Computed values

formula; symmetry; functional; formation enthalpy [eV atom⁻¹]
orthorhombic AgCuS; Cmcm, no. 63; r2SCAN+rVV10; -0.16